Calculated properties

revPBE gives Lu3Sc5S (P-62m, No. 189) an average DOS within approximately ±0.2 eV of the Fermi level of 1.212 states/eV per atom.

PBEsol gives Pt2Ni2SiGe3 (Pm, No. 6) (+1% isotropic strain within the (001) plane) an average DOS within approximately ±0.2 eV of the Fermi level of 0.331 states/eV per atom, a strain-induced change in total energy of 1.931 meV/atom and an average in-plane stress (tensile positive) of 2.229 GPa.

WC predicts that L11 PtCu (-1% uniaxial strain parallel to [0001]) has an average DOS within approximately ±0.2 eV of the Fermi level of 0.453 states/eV per atom and a ⟨v_F⟩ of 6.985 10⁵ m/s.

LDA predicts that Ga4Sb3P (P-43m, No. 215) (remark: doubtful) has an average DOS within approximately ±0.2 eV of the Fermi level of 0.031 states/eV per atom.

PBE gives Ni3AgIn6 (P3m1, No. 156) (-1.2% isotropic strain within the (11-20) plane) an average DOS within approximately ±0.2 eV of the Fermi level of 0.255 states/eV per atom.

PBE gives HfSi4C3Ge2 (P3m1, No. 156) an average DOS within approximately ±0.2 eV of the Fermi level of 0.241 states/eV per atom.

PBEsol gives MnAu2 (I4/mmm, No. 139) (-3% isotropic strain within the (001) plane) an average DOS within approximately ±0.2 eV of the Fermi level of 0.300 states/eV per atom, a ⟨v_F⟩ of 8.494 10⁵ m/s, a spin polarization P close to the Fermi level of 1.13 %, a maximum local spin moment of 3.700 Bohr magnetons, a strain-induced change in total energy of 12.83 meV/atom and an average in-plane stress (tensile positive) of -3.997 GPa. Experiment gives unstrained MnAu2 (CaC2 type, I4/mmm) an ordered moment of 3 μB (for Mn).

r²SCAN+rVV10 predicts that Si4C3Ge (P3m1) has an average DOS within approximately ±0.2 eV of the Fermi level of 0.196 states/eV per atom.

r2SCAN gives Pt2Ru3 (I4/mmm) an average DOS within approximately ±0.2 eV of the Fermi level of 1.091 states/eV per atom.

PBEsol predicts that Hf3Zr3C4 (P3m1, No. 156) has an average DOS within approximately ±0.2 eV of the Fermi level of 0.213 states/eV per atom.

PBEsol predicts that hcp nickel (under an applied pressure of 4.5 GPa) has an average DOS within approximately ±0.2 eV of the Fermi level of 1.959 states/eV per atom, a spin polarization P close to the Fermi level of -83.02 % and a maximum local spin moment of 0.635 Bohr magnetons. When Ni (fcc, Fm-3m) at ambient pressure is measured, the ordered moment is 0.6 μB (for Ni, 0 K, neutron diffraction).

PBE gives PbSiGe (Cm, No. 8) an average DOS within approximately ±0.2 eV of the Fermi level of 0.116 states/eV per atom.